Calculated properties

formula & symmetry & system & functional & VBM depth below vacuum [eV] \\
\hline
tetragonal lithium aluminum titanium oxide (LiAlTiO$_{4}$) & P4$_{3}$22, no. 95 & (0 0 1) facet & r²SCAN & 6.44 \\